crystal & symmetry & theory & remark & wavenumber of the lowest-lying optical phonon at the Brillouin zone centre (negative if imaginary) [1/cm] \\
\hline
Ti₂Pt₃Zn₂ & R3̄m & SevenNet-0 (machine-learned potential) & - & 45.88 \\
Ta₅Ru & Cmmm & PET-MAD-S 1.6 (machine-learned potential) & - & 84.67 \\
Pt₅Sn & Cmmm & PBEsol & - & 81.11 \\
Hf₄In₂BN & P3̄m1 & PET-MAD-S 1.6 (machine-learned potential) & - & 40.61 \\
Sc₃AuAl₂ & P4/mmm & PBEsol & - & 78.45 \\
Bi₃TeSe₃ & P2₁/m & MACE-MPA-0 (machine-learned potential) & doubtful: it relaxed to a cell whose proportions differ from the given one's by over 8% & 20.12 \\
MgFeIr₂ & Fm3̄m & SevenNet-0 (machine-learned potential) & - & 50.08 \\
Sc₃Cu₄Si₂ & P6̄2m & PBEsol & - & 132.1 \\
CaZrO₃ & Cmcm & rigid-ion Morse (force field) & - & 94.49 \\
Ta₄Mo₃ & R3m & PBEsol & - & 121.0 \\
CdHgSSe & Pmn2₁ & Stillinger-Weber (force field) & - & 61.48 \\
Mg2BiN & R-3m & PBEsol & - & 44.94 \\